We ran MACE-MPA-0 (machine-learned potential) on Fe2Co5 (C2/m) and found that its shear modulus (Hill average) is 53.48 GPa, its Young's modulus (Hill average) is 144.1 GPa, its Poisson's ratio (Hill average) is 0.347, its longitudinal speed of sound in a polycrystal is 5.189 km/s, its transverse speed of sound in a polycrystal is 2.509 km/s and its elastic Debye temperature is 373.6 K.